With ωB97X-D3(BJ), we obtain for gaseous PbCl2⁺ (doublet, cation of: lead dichloride) an ω_harm (mode 1 of 3, numbered by increasing wavenumber) of 212 cm-1, an ω_harm (mode 2 of 3, numbered by increasing wavenumber) of 218 cm-1 and an ω_harm (mode 3 of 3, numbered by increasing wavenumber) of 341 cm-1.